When LaTeF (space group P4/nmm) is calculated with PET-MAD-S 1.6 (machine-learned potential), the enthalpy of formation is -3.07 eV/atom.